Computed values

AgAuS2 (space group C2/m)
functional: r²SCAN
density: 7.26 g/cm³
energy above competing phases: -6 meV/atom
cohesive energy: 3.17 eV/atom

Gd3Sc3Pd2Pt (space group P-62m)
functional: r²SCAN
density: 8.08 g/cm³
energy above competing phases: 30 meV/atom
cohesive energy: 4.95 eV/atom
states at Fermi level: 0.81 per eV per atom

PdMgDy (space group P6̄2m)
functional: r²SCAN
volume: 21 Å³ per atom

Sr3AlP3 (space group Cmce)
functional: r²SCAN
volume: 27 Å³ per atom

SrK₂Br₄ (space group I4̄2d)
functional: DD-r²SCANH with spin-orbit coupling
excess of the least direct gap over the band gap by DD-r2SCANH: 0.00 eV

CaBeGe (space group P4/nmm)
functional: r²SCAN
density: 3.62 g/cm³
energy above competing phases: 66 meV/atom
cohesive energy: 3.70 eV/atom
states at Fermi level: 0.10 per eV per atom

GaAs with 23% AlAs, doped with 10^18.65 cm⁻³ Cd and 10^16.5 cm⁻³ Se, grown at 400 °C with anion share 0.39
functional: VASP (PBEsol with hybrid band edges)
remark: in holes, at the solubility limit
log10 of the doping limit per cm³: 15.74

Al(OH)₂Cl·2H₂O (space group C2/c)
functional: r²SCAN+rVV10
theoretical least direct gap: 5.82 eV

B2 ReTi(100)
functional: GGA-PBE
surface energy: 2.8 J/m²

AcRh (space group Fm-3m)
functional: r²SCAN+rVV10
energy of formation: -0.6 eV per atom

NiHoTe₂ (space group P3̄m1)
functional: r²SCAN
volume: 27 Å³ per atom

ZnCdCs₄O₄ (space group P2₁2₁2)
functional: r²SCAN
net moment: 0.0 μB per atom